Simulation summary

GGA-PBEsol gives CsSnF2Br (No. 8) (-1.5% uniaxial strain along [010]) an energy relative to the unstrained cell of 0.441 meV/atom and a uniaxial stress, positive in tension of -0.353 GPa.